crystal & symmetry & functional & net spin moment [μ_B/atom] \\
\hline
CeMgPt & No. 189 & PBE & 0.25 \\